Computed values

TiPt4Al3 (#139) by rVV10 -> density of states within about 0.2 eV of the Fermi level 0.469 states/eV per atom
HfTaS3Se (#156) by rVV10 -> density of states within about 0.2 eV of the Fermi level 0.403 states/eV per atom, shear modulus (Hill average) 26.34 GPa, Young's modulus (Hill average) 65.34 GPa, elastic constant C11 132.3 GPa, elastic constant C12 32.44 GPa, elastic constant C13 12.77 GPa
TaIrRhAl (I-4m2) by r²SCAN+SOC -> density of states within about 0.2 eV of the Fermi level 0.248 states/eV per atom, mean Fermi velocity 3.849 10⁵ m/s
Co2AlSi2 (#164), (0001) biaxial strain, ε = +2% by DFT (PBEsol) -> density of states within about 0.2 eV of the Fermi level 0.325 states/eV per atom, energy relative to the unstrained cell 10.88 meV/atom, mean in-plane stress, positive in tension 6.939 GPa
CsZn4BiAs2 (#123), -1% [001] uniaxial strain by revTPSS -> density of states within about 0.2 eV of the Fermi level 0.112 states/eV per atom
MnGaO3 (#194), in the unit cell of NiGaO3 by HSE06 hybrid DFT (remark: doubtful: the run may have ended in a false, metastable or unconverged electronic or spin state) -> density of states within about 0.2 eV of the Fermi level 0.142 states/eV per atom, spin polarisation near the Fermi level 100 %
Mg4LaZn (P4/mmm) by DFT (PBEsol) (remark: doubtful) -> density of states within about 0.2 eV of the Fermi level 0.491 states/eV per atom
CoPt2Ni (#123) by r2SCAN meta-GGA -> density of states within about 0.2 eV of the Fermi level 0.749 states/eV per atom, mean Fermi velocity 4.002 10⁵ m/s, spin polarisation near the Fermi level -58.48 %, largest spin moment on one atom 2.213 μB
YPtP2 (#119) by r2SCAN meta-GGA -> density of states within about 0.2 eV of the Fermi level 0.292 states/eV per atom, mean Fermi velocity 7.010 10⁵ m/s, Drude plasma energy (mean over directions) 4.742 eV, Drude plasma energy (in the basal plane) 4.615 eV, Drude plasma energy (along c) 4.988 eV, resistivity times mean free path, ρλ (mean over directions) 16.61 10⁻¹⁶ Ω m²
Sr2CuIrIn4 (#38) by r²SCAN+rVV10 -> density of states within about 0.2 eV of the Fermi level 0.435 states/eV per atom
D019 MoCo3 (P63/mmc) by optB86b-vdW -> density of states within about 0.2 eV of the Fermi level 0.817 states/eV per atom, spin polarisation near the Fermi level -3.15 %, largest spin moment on one atom 0.375 μB
CaCu4In (#216), +0.75% [001] uniaxial strain by r²SCAN+D3(BJ) -> density of states within about 0.2 eV of the Fermi level 0.443 states/eV per atom